DFT results

Crystal  Symmetry  Method  Remark  Energy of mixing from Pd2B and Ni2B in the Pnnm structure [meV/atom]
Ni5Pd3B4  #8  HSEsol  doubtful: it includes the strain energy of another functional's geometry  82.82